Task: estimate the transition-state theory on r²SCAN+rVV10 (no better than guessing on published processes) result for the initial uptake of tricarbonyl(trimethylenemethane)ruthenium after the inhibitor aniline (100 Pa; a layer with a one-molecule gap in each cell wherever it stays) on Cu2O(100) with 5.6 bridging OH per nm² (a model of copper's native oxide) versus amorphous SiO2 with 4.1 OH per nm² (precursor at 10 Pa) (remark: this method missed its lab check on sticking probabilities; first steps on ideal surfaces, not a film's selectivity; one patch of a glass that a learned potential made; the reference surface relaxed to a lower form; the slab has a lower form; this approach missed its lab check on selectivity; uptake on oxidised Cu is rough).
Answer: orders of magnitude in uptake-rate ratio, oxidized Cu over SiO₂, at 150 °C -11.6